Calculated properties

[ωB97M-V/SMD//B3LYP-D4] hydrolytic cleavage of the silicon–nitrogen bond of the SiCN model compound SiF3-N(CH3)2 by H2O in an aqueous medium, associative mechanism, in pure water, 3 extra water molecules treated explicitly (remark: this method missed its lab check; ωB97M-V's Si-N barriers are far below those from measured etch rates): Gibbs free energy barrier at 25 °C (largest rise from the reactants or any preceding minimum) = 43.8 kJ/mol, log10 of the reaction rate per bond in 1/s from the Eyring equation for pure water at 25 °C = 5.1
[ωB97M-V/C-PCM//B3LYP-D4] Hf-O bond scission in HfF3-OSi(OH)3 (Hf silicate cluster model) by H2O2 in water without O-O bond cleavage, 1 M etchant, 3 more waters treated explicitly, bond from the metal to the incoming group forms first (remark: this method missed its lab check; B3LYP-D4 and ωB97M-V disagree, so the saddle may be misplaced; the metal has fewer neighbors than in many solids, so may react far more easily than its film; the metal may hold too few waters; ωB97M-V's barriers on metals are below measured ones; forms with a further bridge, which can be much lower, were left out): Gibbs free energy barrier at 25 °C (largest rise from the reactants or any preceding minimum) = 51.1 kJ/mol, decadic logarithm of the Eyring–Polanyi rate per bond in s⁻¹ at 25 °C with etchant at 1 mol dm⁻³ = 3.8
[r²SCAN-D4/SMD//B3LYP-D4] wet chemical oxidation of the In-P bond in InP (cluster model In(OH)2(H2O)-PH2) by aqueous H2O2, microsolvated by 4 additional H2O, c(etchant) = 1 mol/L, oxidation in multiple steps (remark: this method missed its lab check; B3LYP-D4 and ωB97M-V disagree, so the saddle may be misplaced; the metal has fewer neighbors than in many solids, so may react far more easily than its film; the metal may hold too few waters; ωB97M-V's barriers on metals are below measured ones): Gibbs free energy barrier at 25 °C (largest rise from the reactants or any preceding minimum) = 68.2 kJ/mol, decadic logarithm of the Eyring–Polanyi rate per bond in s⁻¹ at 25 °C with etchant at 1 mol dm⁻³ = 0.8
[ωB97M-V/SMD//B3LYP-D4] H3PO4-aided Si-O hydrolysis step in aqueous etching of Ti silicate (cluster model SiF3-OTi(OH)3), 3 extra explicit H2O, [etchant] = 1 M, associative pathway (remark: this method missed its lab check; the metal has fewer neighbors than in many solids, so may react far more easily than its film; the metal may hold too few waters; forms with a further bridge, which can be much lower, were left out): largest free energy barrier at 25 °C measured from the reactants or any preceding on- or off-pathway minimum = 53.9 kJ/mol, decadic logarithm of the Eyring–Polanyi rate per bond in s⁻¹ at 25 °C with etchant at 1 mol dm⁻³ = 3.4